DFT results

crystal & space group & method & result \\
\hline
tetragonal CsTl$_2$Br$_2$Cl & I4/mmm & r²SCAN+rVV10 & basal-plane hole effective mass 0.48 mₑ; c-axis hole mass m$_h$,c 6.9 mₑ \\
rhombohedral Sc$_3$CrS$_6$ & R$\bar{3}$ & DFT-r2SCAN & basal-plane hole effective mass 1.1 mₑ; c-axis hole mass m$_h$,c 0.55 mₑ \\
monoclinic Na$_2$LaYS$_4$ & P2/m & DFT-r2SCAN & effective mass of holes normal to the (100) plane 1.2 mₑ; c-axis hole mass m$_h$,c 2.0 mₑ; hole effective mass along b 2.2 mₑ \\
triclinic CsHgPd$_2$F$_8$ & P$\bar{1}$ & DFT-r2SCAN & hole effective mass at 3 degrees from the crystallographic a direction 9.7 mₑ; c-axis hole mass m$_h$,c 15 mₑ \\
orthorhombic WO$_3$ & Pnma & DFT-r2SCAN & hole mass along the a-axis 2.7 mₑ; c-axis hole mass m$_h$,c 3.0 mₑ; hole effective mass along b 6.8 mₑ \\
orthorhombic Ni(NO$_3$)$_2$ & Pmn2$_1$ & r²SCAN+U & hole mass along the a-axis 1.5 mₑ; c-axis hole mass m$_h$,c 21 mₑ \\
Ba5CrN5 & C2/m & r²SCAN+rVV10 & hole effective mass at 2 degrees from the crystallographic a direction 0.87 mₑ; hole effective mass along b 1.8 mₑ; hole effective mass at 2° from the normal to the ab plane 4.2 mₑ \\
triclinic TlMnBr$_4$ & P$\bar{1}$ & r²SCAN+U+rVV10 & hole effective mass m$_h$* at 12° from [001] 0.38 mₑ; hole effective mass at 12 degrees from the crystallographic a direction 2.9 mₑ; m$_h$* (3° from b*) 20 mₑ \\